Calculated properties

Task: estimate the DFT (LDA) result for the (11-20) face of AlGaInSb3 [P3m1, trigonal] (9.0 Å thick) (remark: doubtful: it includes the strain energy of another functional's geometry).
Answer: surface energy 0.6 J/m2

Q: What does DFT (PBE) give for LuO8V2Y [I-4m2, tetragonal] (remark: without LO-TO splitting)?
A: The top optical phonon is 884 cm-1.

Task: estimate the PBE+D3 result for S substituting for As (S_As) (next to 4 In) in As2Ga3In3P4 [P3m1, trigonal] (1 out of 6) (remark: doubtful).
Answer: net spin moment of the cell 0.000 μB and largest spin moment on one atom 0.000 μB

Q: What does DFT (r2SCAN) give for InGa2Al2Sb5 [Cm]?
A: The hole mass (harmonic mean over directions) is 0.099 m_e.

Task: estimate the DFT (r2SCAN) result for rutile tin dioxide (remark: doubtful: it includes the strain energy of another functional's geometry).
Answer: energy of formation -1.9 eV/atom
In experiments on SnO2 (P42/mnm), the formation enthalpy is -138.8 kcal/mol (rutile).

Task: estimate the SevenNet-0 (machine-learned potential) result for Lu8Te [P-62m, hexagonal].
Answer: energy of formation -0.3 eV/atom

Q: What does MS2 give for the (10-11) face of Ba2P [R-3m, rhombohedral] (11.7 Å thick)?
A: The work function is 1.9 eV.

Task: estimate the DFT (r2SCAN) result for In substituting for Ga (14-fold site) in Li2RhPtGa4 [R-3m] (under +2% of biaxial strain in the (0001) plane ({111} on the underlying cubic axes), 1 in 16).
Answer: substitution energy 0.2 eV

Task: estimate the DFT (PBE) result for CaWO4 (calcium tungstate) [I41/a, tetragonal].
Answer: calculated band gap 4.1 eV

Task: estimate the DFT (r2SCAN) result for the (11-20) face of Ge3Si2Sn [P3m1, trigonal] (H-terminated 6.1 Å slab).
Answer: ionization energy 4.8 eV

Task: estimate the r2SCAN+rVV10 result for a sheet of AlCl3 [C2/m] (1 layer).
Answer: calculated smallest direct gap 6.261 eV

Task: estimate the DFT (r2SCAN) result for Hf2MoN6Zr3 [Pm, monoclinic].
Answer: density of states within about 0.4 eV of the Fermi level 0.363 states/eV per atom